{"compound": "GaAl7N8", "space_group": "Cm", "system": "Ca on Ga's site, an ordered alloy", "method": "r²SCAN", "distance from the Ca atom to its nearest neighbour, N (charge 0) [Å]": 2.18, "displacement of the Ca atom from the lattice site (charge 0) [Å]": 0.14, "distance from the Ca atom to its nearest neighbour, N (charge -1) [Å]": 2.20, "displacement of the Ca atom from the lattice site (charge -1) [Å]": 0.04}